{"compound": "CuIn2Al3O8", "space_group": "Cm", "system": "+0.8% (001) biaxial strain", "method": "PBE", "maximum first-shell bond length around indium [Å]": 2.325, "strain component in the direction normal to (001) [%]": -0.848}
{"compound": "In2TeS", "space_group": "Ama2", "system": "P = 2 GPa", "method": "LDA", "maximum first-shell bond length around indium [Å]": 4.101, "change in cell volume [%]": -5.940}